DFT results

When the cubic GeTe(111)/hexagonal CaAgP(10-10) heterojunction is calculated with r²SCAN+rVV10 with HSE06 band edges, the valence offset (film less substrate) is -0.07 eV and the conduction offset (film less substrate) is 0.07 eV.